DFT results

Pu2O(AsO4)2 (C2221)
functional: r²SCAN+U
magnetic moment: 0.62 μB per atom

intermetallic Co2Ni5Cu (Immm)
functional: r2SCAN
magnetic moment: 0.89 μB per atom

Zr2Co3Ga5 (Ibam)
functional: r2SCAN
magnetic moment: 0.21 μB per atom

La2CoSi (R3m)
functional: r²SCAN+rVV10
magnetic moment: 0.00 μB per atom

magnesium cobalt pyrophosphate (C2)
functional: r²SCAN+U
magnetic moment: 0.00 μB per atom

Rb2NpO4(O2) (Immm)
functional: r2SCAN
magnetic moment: 0.00 μB per atom

ZnV3O8 (zinc vanadium oxide) (Cm)
functional: r²SCAN+U
magnetic moment: 0.08 μB per atom

ZrTiN (zirconium titanium nitride) (C2/m)
functional: r2SCAN
magnetic moment: 0.09 μB per atom

UAs2 (Pnma)
functional: r2SCAN
magnetic moment: 0.68 μB per atom

Sc3ZrAl4 (Pmma)
functional: r2SCAN
magnetic moment: 0.00 μB per atom

LiMnAlF6 (lithium manganese aluminum fluoride) (P-31c)
functional: r²SCAN+U
magnetic moment: 0.00 μB per atom

intermetallic NiRhPd14 (Amm2)
functional: r2SCAN
magnetic moment: 0.51 μB per atom

SrEuHf2O6 (strontium europium hafnium oxide) (Cmmm)
functional: r2SCAN
magnetic moment: 0.00 μB per atom

NaLiTcO4 (sodium lithium technetium oxide) (Cmcm)
functional: r2SCAN
magnetic moment: 0.00 μB per atom

intermetallic LaYTi (P4/nmm)
functional: r2SCAN
magnetic moment: 0.22 μB per atom

AgPdSn2F11 (silver palladium tin fluoride) (C2/m)
functional: r2SCAN
magnetic moment: 0.00 μB per atom

intermetallic La6PdAl2 (P-62m)
functional: r2SCAN
magnetic moment: 0.00 μB per atom

ordered Hf0.5Ti0.5Nb (F-43m)
functional: r2SCAN
magnetic moment: 0.37 μB per atom

intermetallic Fe3Rh2Pd3 (Pmmm)
functional: r2SCAN
magnetic moment: 1.63 μB per atom

intermetallic ZrNbZn4 (F-43m)
functional: r2SCAN
magnetic moment: 0.00 μB per atom

NaNpVCl6 (P-31c)
functional: r²SCAN+U
magnetic moment: 0.78 μB per atom

Ba6Ru2ON6 (R-3)
functional: r2SCAN
magnetic moment: 0.00 μB per atom

CsGeVF6 (P1)
functional: r²SCAN+U
magnetic moment: 0.22 μB per atom

bandylite (Cu[B(OH)4]Cl)
functional: r2SCAN
magnetic moment: 0.00 μB per atom

Ag2HgCl6 (silver mercury chloride) (P21/c)
functional: r²SCAN+rVV10
magnetic moment: 0.00 μB per atom

MnTe6O13 (R-3)
functional: r²SCAN+U
magnetic moment: 0.00 μB per atom

Ba3CuSb2O9 (Cc)
functional: r²SCAN+U
magnetic moment: 0.00 μB per atom

NpPuO5 (neptunium plutonium oxide) (C2/c)
functional: r2SCAN
magnetic moment: 0.71 μB per atom

Ba12Ag6N (barium silver nitride) (R-3)
functional: r2SCAN
magnetic moment: 0.04 μB per atom

SrFePuO6 (P-31c)
functional: r²SCAN+U
magnetic moment: 0.67 μB per atom

intermetallic MnCo3Ga2 (Cmmm)
functional: r2SCAN
magnetic moment: 0.00 μB per atom

intermetallic Ba2Sr6RhIn (Fm-3m)
functional: r2SCAN
magnetic moment: 0.01 μB per atom